First-principles data

We ran the Wannier-Mott model (on r2SCAN's masses and permittivity) on CdSiAsP in Cc (remark: by the Wannier-Mott model) and found that its calculated E_b of the optical-gap exciton is 0.02 eV.